DFT results

r2SCAN on r2SCAN+rVV10 geometries predicts that an unsupported (011) nanosheet comprising 8 cationic layers of orthorhombic Pca21-ZrO2 (polar axis [001], NH occupying surface O sites at a coverage of 3 per 38 Å² on each face) (remark: not checked against measurements) has a relative energy of the parent bulk polymorph, referenced to bulk monoclinic P21/c of 50.0 meV per cation.
one-shot HSE06 on r2SCAN+rVV10 orbitals and geometries gives an unsupported (112) nanosheet comprising 8 cationic layers of t-HfO2 (P42/nmc) (indexing cell 3.6 Å × 3.6 Å × 5.2 Å, H2O uptake of 5 per 36 Å² per side) (remark: not checked against measurements) a relative energy of the parent bulk polymorph, referenced to bulk monoclinic P21/c of 155.5 meV per cation.
LDA on r2SCAN+rVV10 geometries gives an unsupported (011) nanosheet comprising 8 cationic layers of orthorhombic Pca21-Hf0.5Zr0.5O2 (polar c axis, alternating Hf and Zr planes, 1 O per 37 Å² cell on each surface replaced by 2 Cl apiece, surfaces labeled by the as-cut polarization) (remark: not checked against measurements) a relative energy of the parent bulk polymorph, referenced to bulk monoclinic P21/c of 43.3 meV per cation.